Simulation summary

PBEsol ΔSCF on r²SCAN+rVV10 geometries gives a Xe atom (bonded to Cu of the surface) of reacted XeF2 (split into Xe (on Cu) and 2 × F (on Cu)) on bare Cu(100) (coverage 0.99 per nm²) (remark: not checked against measurements; other products may be lower) a work-function-corrected Xe 3d5/2 binding energy shift vs. Xe with 2 bonded F neighbours in XeF2 vapour (Φ of the adsorbate-free surface added) of -4.77 eV. RPBE ΔSCF on r²SCAN+rVV10 geometries gives a Xe atom (no bond to the surface) of reacted XeF2 (split into Xe (with no bond to the surface) and 2 × F (on Al)) on bare Al(111) (coverage 0.91 per nm²) (remark: not checked against measurements; other products may be lower) a work-function-corrected Xe 3d5/2 binding energy shift vs. Xe with 2 bonded F neighbours in XeF2 vapour (Φ of the adsorbate-free surface added) of -5.19 eV. HSE06 ΔSCF on r²SCAN+rVV10 geometries predicts that a Xe atom (bonded to Hf of the surface) of reacted XeF2 (split into Xe (on Hf) and 2 × F (on Hf)) on clean m-HfO2(001) (θ = 0.95 nm⁻²) (remark: not checked against measurements; the surface is metastable, as it has a lower form; other products may be lower) has a ΔBE(Xe 3d5/2) vs. gas-phase XeF2 (reference Xe bonded to 2 F) of -4.17 eV.